Calculated properties

MgMnRhPt, film, in (110) orientation,, about 9 Å thick, with Li for the outermost Mg
functional: r²SCAN
degree of spin polarisation around EF: -9.93 %
largest atomic spin magnetic moment: 4.273 μ_B

MnAu12Ag3 [P4/mmm]
functional: optB86b-vdW
degree of spin polarisation around EF: -14.93 %
largest atomic spin magnetic moment: 4.000 μ_B

orthorhombic CePdIn4 [No. 63], (110) surface plane, 4.4 Å film
functional: PBEsol
remark: doubtful: differences from other cells or methods may come from unequal k-meshes, smearings or other settings
degree of spin polarisation around EF: 70.23 %

trigonal Cs2NaVI6 [No. 164], Cs_i (q = 0) center, 30-atom cell
functional: r2SCAN+D3(BJ)-ATM
degree of spin polarisation around EF: 99.35 %
net spin magnetic moment per cell: 7 μ_B
largest atomic spin magnetic moment: 2.348 μ_B

cubic TaRu2Fe [No. 225]
functional: PBEsol
degree of spin polarisation around EF: -21.91 %
largest atomic spin magnetic moment: 3.200 μ_B

tetragonal Co5InAl4 [No. 123], (101) surface plane, 11.1 Å film
functional: optPBE-vdW
remark: doubtful
degree of spin polarisation around EF: -20.27 %

tetragonal EuPtGe3 [No. 107], (100) surface plane, 6.7 Å film
functional: PBEsol
degree of spin polarisation around EF: 62.19 %
largest atomic spin magnetic moment: 6.784 μ_B

rhombohedral Au5Sn [No. 155], Fe_Sn center, 1 in 4
functional: PBEsol
degree of spin polarisation around EF: -22.51 %
largest atomic spin magnetic moment: 3.207 μ_B

Pt2Ni3Cu5 [P-6m2], Au substituting for Pt, 25% Au
functional: PBEsol
remark: doubtful
degree of spin polarisation around EF: -15.94 %
net spin magnetic moment per cell: 1.074 μ_B

tetragonal Zr4MnRh3 [No. 123], (110) surface plane, 11.4 Å film
functional: r²SCAN
degree of spin polarisation around EF: -6.56 %
largest atomic spin magnetic moment: 3.619 μ_B

Fe3Ge [Pm-3m]
functional: r2SCAN+rVV10
remark: doubtful
degree of spin polarisation around EF: 3.73 %

FePt2Ni [I-4m2], (100) surface, 3.7 Å film
functional: LDA
remark: doubtful
degree of spin polarisation around EF: -47.51 %

B2 VRu, Lu_V center, 12.5% Lu
functional: LDA
remark: doubtful
degree of spin polarisation around EF: 12.80 %
net spin magnetic moment per cell: 2.406 μ_B
largest atomic spin magnetic moment: 0.425 μ_B

tetragonal RhNiCu4 [No. 123], (110) surface plane, 5.4 Å film
functional: r²SCAN
degree of spin polarisation around EF: -43.22 %
largest atomic spin magnetic moment: 0.907 μ_B

BaMnP [P4/nmm], (100) surface, 3.8 Å film
functional: HSE03
remark: doubtful
degree of spin polarisation around EF: 22.41 %

tetragonal U2Ni2In [No. 127], Al_In center, 1 in 6
functional: r²SCAN
remark: doubtful: the average over energy may be far from the value at the Fermi level itself, and can even change the other way
degree of spin polarisation around EF: 46.38 %